Computed values

| Crystal | Space group | Case | Theory | Remark | Result |
|---|---|---|---|---|---|
| Lu2W3O12 | Pbcn | - | r²SCAN | - | shear elastic modulus 20 GPa; Young's modulus (Y) 50 GPa |
| CsPd2Te3 | P-3m1, No. 164 | - | r²SCAN | - | shear elastic modulus 10 GPa; Young's modulus (Y) 25 GPa |
| TlBiP2S6(10-1) slab | P2_1, No. 4 | - | r2SCAN+rVV10 | - | surface energy 0.25 J m-2 |
| CrNiRh2 | P4/mmm | - | r²SCAN | - | V/N 12.9 Å^3/atom |
| FeSbS(010) slab | P2_1/c, No. 14 | NM calculation | r2SCAN+rVV10 | - | ionization potential 4.88 eV |
| β′-Ni2TiAl(110) slab | - | - | r²SCAN | - | adsorption energy of intact NH3 (r²SCAN) -1.30 eV |
| Bi7In8GaO24 | P1, No. 1 | - | r2SCANh | - | V/N 13.8 Å^3/atom |
| Ac2CI2 | R-3m | (0001) surface | r2SCAN+rVV10 | - | surface energy 0.11 J m-2 |
| Li4GaGe | P6/mmm | - | r²SCAN | - | bulk modulus 40 GPa |
| BaHf(BO3)2 | R-3c | - | an optimally tuned hybrid (PBE-based) | - | SR exact-exchange weight from optimal tuning 32.8 %; spread of the Wannier function used for tuning 1.07 Å² |
| AgGaTeS | Cc | - | HSE | - | heat of formation -0.49 eV/atom |
| Fe15GaGe4 | P4/mmm, No. 123 | - | r²SCAN | - | calculated density 8.13 g cm⁻³; energy above the convex hull of competing phases 0 meV per atom; energy of cohesion 4.50 eV/atom; DOS at the Fermi level 0.38 per eV per atom |
| Li8Te2O9 | P-1, No. 2 | - | r²SCAN | - | shear elastic modulus 34 GPa; Young's modulus (Y) 86 GPa |
| HoInO3(10-10) slab | P6_3cm, No. 185 | - | r²SCAN | - | surface energy 1.25 J m-2 |
| TaW4 | I4/m, No. 87 | - | r²SCAN | - | E_ads of H2O (r2SCAN) -0.89 eV; E_ads of NH3 (r2SCAN) -1.25 eV; H2O adsorption energy minus NH3 adsorption energy with the r2SCAN meta-GGA functional 0.364 eV |
| K2Sn2Se3 | I2_13, No. 199 | - | r2SCAN+rVV10 | - | bulk modulus 10 GPa |
| MnAs2O6 | P-31m, No. 162 | - | r2SCAN+U | - | magnetic moment 0.00 μ_B/atom |
| Sr2Ga2O5 | Pbam, No. 55 | - | r2SCAN+rVV10 | - | calculated density 5.78 g cm⁻³; energy above the convex hull of competing phases 47 meV per atom; energy of cohesion 5.29 eV/atom |
| Ca3Pt4Al7(001) slab | C2/m, No. 12 | - | RPBE | - | RPBE E_ads(N2, molecular) -0.10 eV |
| ZnZr8N4 | I4/m, No. 87 | Al interstitial | r²SCAN | with one Zn atom pushed out of its site, for that concentration alone, with the framework broken | Eb of one added Al atom -0.34 eV |
| NiRhGe | Pnma, No. 62 | - | r²SCAN | - | magnetic moment 0.00 μ_B/atom |
| TbReB4 | Pbam, No. 55 | neutral Tb vacancy, Tb-rich chemical potentials | r²SCAN | - | formation energy 4.61 eV |
| LiTc3As2 | C2/m, No. 12 | - | r²SCAN | - | calculated density 7.69 g cm⁻³; energy above the convex hull of competing phases 6 meV per atom; energy of cohesion 4.69 eV/atom; DOS at the Fermi level 0.47 per eV per atom |
| Ac4Pt3Te | P6_3/mmc, No. 194 | - | r²SCAN | - | calculated density 10.41 g cm⁻³; energy above the convex hull of competing phases -2 meV per atom; energy of cohesion 5.59 eV/atom; DOS at the Fermi level 0.18 per eV per atom |
| Y4OsTe | Pnma, No. 62 | - | r2SCAN+rVV10 | - | V/N 26.4 Å^3/atom |
| Rb2Zn3O4 | C2/c | - | r²SCAN | - | shear elastic modulus 31 GPa; Young's modulus (Y) 80 GPa |
| titanium(IV) carbonate | P-3, No. 147 | - | r2SCAN+rVV10 | - | calculated density 2.97 g cm⁻³; energy above the convex hull of competing phases 42 meV per atom; energy of cohesion 6.17 eV/atom |
| CdAl4Sb4S | I-4, No. 82 | - | r2SCAN+rVV10 | - | theoretical energy gap 1.43 eV |
| Cu3NbTe4 | I-42m | - | r2SCAN+rVV10 | - | heat of formation -0.11 eV/atom |
| BaTl2Sb(001) slab | P4mm, No. 99 | - | r2SCAN+rVV10 | - | surface energy 0.48 J m-2 |
| MgMoB4 | P6/mmm, No. 191 | - | RPA on RPBE's orbitals, for r2SCAN+rVV10's lowest face | - | γ_RPA 1.90 J m-2 |
| Fe5Ni6Si | C2/m, No. 12 | - | r²SCAN | - | shear elastic modulus 83 GPa; Young's modulus (Y) 219 GPa |